DFT results

ZrTaV2Ge2 in P4mm
functional: HSE03
density of states within about 0.4 eV of the Fermi level: 0.354 states/eV per atom